With r²SCAN+rVV10, we obtain for Fm-3m Al(100) on Pnma LaInO3(100) a shortest distance across the interface of 1.88 Å and an interface dipole potential of 1.56 eV.

With r²SCAN+rVV10, we obtain for orthorhombic Ca2SnO4(010) covered by rhombohedral Bi4Se3(0001) a shortest distance across the interface of 2.36 Å and an interface dipole potential of 1.28 eV.

With HSE06 + spin-orbit coupling, we obtain for the ZnxCd1−xS (x = 0.375)/AlP1−xSbx (x = 0.25) interface on GaAs(110) (remark: this method failed a lab check: barrier for electrons) a ΔEc (AlP0.75Sb0.25 relative to Zn0.375Cd0.625S) of 0.408 eV.

Calculations on kesterite Cu2ZnGeTe4(001) covered by cubic TiRu(100) with r²SCAN+rVV10 yield a shortest distance across the interface of 2.50 Å and an interface dipole potential of -0.781 eV.

Calculations on cubic ZrO2(110) covered by hexagonal V2AlC(0001) with r²SCAN+rVV10 yield a shortest distance across the interface of 1.99 Å and an interface dipole potential of 2.82 eV.

With r²SCAN+rVV10, we obtain for rhombohedral KDyS2(10-14) covered by bcc Nb(110) a shortest distance across the interface of 2.53 Å and an interface dipole potential of 1.99 eV.

Calculations on a PtS2/MoxW1−xTe2 (x = 0.75) heterobilayer with r²SCAN+rVV10 with HSE06 band edges yield a ΔEc (PtS2 relative to Mo0.75W0.25Te2) of -0.494 eV.

With r²SCAN, we obtain for Ru2NbMg (P4/mmm) a work of adhesion at the interface with Mg(0001) calculated with the r2SCAN functional of 2.36 J m-2.

With r²SCAN, we obtain for Al3Ti in contact with a-ZrO2 (remark: a learned potential made the glass) a Φm,vac (separated metal slab) of 4.13 eV and an unrelaxed Wad of 2.13 J m-2.

With r²SCAN, we obtain for Ti8ON7 (Fm-3m) a bulk modulus B of 284 GPa.

With HSE06 + spin-orbit coupling, we obtain for the AlxGa1−xP (x = 0.5625)/AlxGa1−xP (x = 0.1875) interface on Al0.1875Ga0.8125P(001) a ΔEc (Al0.1875Ga0.8125P relative to Al0.5625Ga0.4375P) of 0.242 eV, a ΔEv (Al0.5625Ga0.4375P relative to Al0.1875Ga0.8125P) of -0.219 eV, a theoretical band gap of Al0.5625Ga0.4375P of 2.22 eV and a theoretical band gap of Al0.1875Ga0.8125P of 2.24 eV.

Calculations on ZrSe2 monolayer supported on In(101) with r²SCAN+rVV10 yield a work per unit area to rigidly separate the interface of 0.546 J m-2, a monolayer–substrate separation of 2.98 Å, a work function Φ of the contact of 3.93 eV and an E_vac(with sheet) − E_vac(without sheet) of 1.12 eV.